First-principles data

V_O near the a-SiO2/a-InGaZnO4 interface, 1.2 Å from interface 2 in a-InGaZnO4, coordinated by 3 In / DFT-r2SCAN (remark: one site in one model; a metastable level in HSE06; the glass itself may hold the carrier; the same calculation in HSE06 missed its lab check) / Et − Ev (+1/0), a-InGaZnO4 0.96 eV